Simulation summary

We ran r²SCAN molecular dynamics on one impact of a neutral 25 eV Ar atom on silicon (100)-(2×1) with each dimer atom bonded to one hydrogen, after 6.8 per nm² of the hydrogen is replaced by fluorine (0° incidence (along the normal), aimed 0.1 Å from the top Si atom, passing an F 1.5 Å above the top at 0.59 Å and an Si at the top at 0.10 Å, slab temperature 0 K, depths from the uppermost host atom, positive into the slab) (remark: one trajectory, not a mean) and found that its distance from the projectile to the nearest atom at 42.3 fs is 2.32 angstrom, its distance from the projectile to the nearest atom at 61.7 fs is 2.23 angstrom, its distance from the projectile to the nearest atom at 101.8 fs is 3.10 angstrom, its distance from the projectile to the nearest atom at 141.9 fs is 2.80 angstrom, its distance from the projectile to the nearest atom at 210.9 fs is 3.11 angstrom and its distance from the projectile to the nearest atom at 243.9 fs is 3.51 angstrom.